Calculated properties

BeZn3S4 [Amm2] / PBEsol / lowest optical phonon at the zone centre (negative if imaginary): 74.30 cm⁻¹ / mean electronic relative permittivity: 5.900 / long-wavelength refractive index (mean over directions): 2.429
GaAl5As6 [P3m1] / r2SCAN / lowest optical phonon at the zone centre (negative if imaginary): 45.20 cm⁻¹ / mean lattice thermal conductivity at 300 K: 52.43 W/(m K) / lattice thermal conductivity across the c axis at 300 K: 60.21 W/(m K) / mean lattice thermal conductivity at 300 K with a single isotope of each element: 52.83 W/(m K)